Calculations on S substituting for Mo at the coincidence interface of tetragonal MoSi2(110) with N-terminated wurtzite AlN(000-1) (one solute atom per 0.71 nm², matched at 4:9 surface cells, rotated by 0.1°, AlN strained by -2.8% and -3.1%) with DFT (PBEsol) (remark: the same calculation in r2SCAN missed its lab check; an idealized interface, with no sites tried inside the AlN; the conductor would break within itself first; the fracture surfaces are metastable) yield a Rice-Wang strengthening energy per solute atom (positive = strengthening, negative = embrittling), solute remaining on the MoSi₂ surface of -4.01 eV.